{"compound": "Zn3MgCsAs3", "space_group": "Pmm2", "method": "r²SCAN", "formation energy [eV/atom]": -0.5}
{"compound": "In3TeIS", "space_group": "P3m1", "system": "lattice fixed to that of In3TeSeS", "method": "HSE06", "remark": "doubtful", "average DOS within approximately ±0.2 eV of the Fermi level [states/eV per atom]": 0.391}
{"compound": "ordered In2.5Al0.5P2Bi", "space_group": "P3m1", "method": "WC", "remark": "doubtful: it includes the strain energy of another functional's geometry", "formation energy [eV/atom]": -0.1}
{"compound": "Ga4As2BiP", "space_group": "I-4", "system": "biaxially strained by -0.8% in the (110) plane", "method": "r²SCAN", "E_strained − E_unstrained [meV per atom]": 1.411, "average in-plane stress (σxx + σyy)/2 (tensile > 0) [GPa]": -1.185}